Computed values

Crystal & Space group & Theory & Average distance from the Bi site to its 4 nearest neighbors [Å] \\
\hline
Ga3AlPBi3 & Cm & DFT (PBE) & 2.766 \\